DFT results

When AgSc(SO4)2 (space group C2/m) is calculated with r²SCAN (remark: without LO-TO splitting), the top zone-centre optical mode is 1265 cm^-1.